Calculations on Li3Fe3Te2O12 (P2) with r2SCAN yield a V/N of 10.3 Å^3/atom. Calculations on TlFeF₄ (P2₁/m) with r²SCAN+U yield a V/N of 16.1 Å^3/atom. Calculations on C₂₈P₂OCl₆ (P3) (spin-paired calculation) with r²SCAN+rVV10 yield a ρ of 2.10 g cm⁻³ and a cohesive energy (E_coh) of 6.57 eV atom⁻¹. Calculations on Li3Cu2O4 (C2/m) with r2SCAN yield a ΔEf of -1.43 eV atom⁻¹.